Simulation summary

Calculations on K₂CrP₂S₇ (C2/m) with r2SCAN+rVV10 yield a site-averaged Cr spin moment (incl. induced contributions) of 3 μB.
Calculations on Y₅ScCu₄ (P4/mmm) with r²SCAN yield an Y 4d orbital occupancy per atom of 2.3, an Y 4d-band center vs. EF (occupied states) of -1.76 eV, a Sc 3d orbital occupancy per atom of 1.7, a Sc 3d-band center vs. EF (occupied states) of -0.75 eV, a Cu 3d orbital occupancy per atom of 9.7 and a Cu 3d-band center vs. EF (occupied states) of -3.15 eV.
Calculations on AuIn7 (Fm-3m) with r²SCAN yield a dNN(Au–In) of 3.27 Å and an In–In nearest-neighbor distance of 3.27 Å.
Calculations on Y₁₂Ni₆Pb (Im3̄) with r²SCAN yield a plasma energy ħω_p of 1.73 eV, an rms band velocity at the Fermi level of 1.81 ×10⁵ m/s, a ρλ of 32.8 ×10⁻¹⁶ Ω m² and a degree of transport spin polarisation of 2 %.
With r²SCAN, we obtain for Ca2GeN2 (P42/mbc) a Ca 3d PDOS at EF (states/eV/Ca atom) of 0.022, a Ge 4s PDOS at EF (states/eV/Ge atom) of 0.024, a Ge 4p PDOS at EF (states/eV/Ge atom) of 0.078 and a N 2p PDOS at EF (states/eV/N atom) of 0.056.
With r2SCAN + spin-orbit coupling, we obtain for PdInTaO₆ (P4₂nm) a bandgap (r2SCAN, SOC included) of 1.21 eV.
With r²SCAN, we obtain for Nb₂AlC MAX phase an interband part of Im ε(ω) at a photon energy of 3 eV of 22 and an interband part of Im ε(ω) at a photon energy of 5 eV of 14.
With r²SCAN, we obtain for AgAuSn₆ (R3̄) a DOS at the Fermi level (SOC included) of 0.43 per eV per atom.
With HSE, we obtain for VPdAsO (P4/nmm) a calculated bandgap energy of 0.0 eV.
With r²SCAN, we obtain for La2NiIrGe4 (Amm2) a R(450 nm) of 41 %, a R(550 nm) of 45 %, a R(633 nm) of 49 % and a R(650 nm) of 50 %.
Calculations on Ni₄Mo₄O₁₇(O₂) (P1) with r2SCAN+U yield a single-crystal elastic constant C45 of 1.7 GPa, a single-crystal elastic constant C46 of 3.4 GPa and a single-crystal elastic constant C56 of 3.1 GPa.
Calculations on AgBr2Cl (Cm) with r2SCAN+rVV10 yield an electron DOS mass mde of 1.0 mₑ, an effective DOS Nc (T = 300 K) of 2.5e+19 cm⁻³, a spacing of the two lowest CBs of 3.70 eV, a mh* of 1.1 mₑ, a hole density-of-states effective mass of 1.6 mₑ and a NV (300 K) of 4.9e+19 cm⁻³.
With r²SCAN, we obtain for NiCu4Ga (C2/m) a single-crystal elastic constant C11 of 240 GPa, a single-crystal elastic constant C12 of 141 GPa, a single-crystal elastic constant C13 of 110 GPa, a single-crystal elastic constant C22 of 208 GPa, a single-crystal elastic constant C23 of 145 GPa and a single-crystal elastic constant C33 of 250 GPa.
Calculations on La4MgMn3O12 (P-1) with r2SCAN+U yield a spontaneous magnetization of 0.54 T and a Fermi-level spin polarization of 100 %.
With r²SCAN, we obtain for NbSb₂ (I4/mcm) a plasma energy ħω_p of 3.99 eV, an rms band velocity at the Fermi level of 4.64 ×10⁵ m/s, a ρλ of 15.5 ×10⁻¹⁶ Ω m², a lowest free-carrier plasma energy of 3.57 eV, a maximum plasma energy ħω_p of 4.71 eV and a product of resistivity and electron mean free path along the most favourable axis of 10.8 ×10⁻¹⁶ Ω m².
With r²SCAN, we obtain for LaNi2SnN (Cmcm) an unscreened Drude ħω_p of 2.57 eV, an unscreened plasma energy (minimum over polarisation directions) of 1.85 eV, a first (lowest) plasmon energy of 14.07 eV, a negative of the ratio of the real to the imaginary part of the permittivity at 633 nm of 0.07, a solar absorptivity of the opaque material of 48 % and a luminous transmittance T_lum for a 10 nm thin film of 34 %.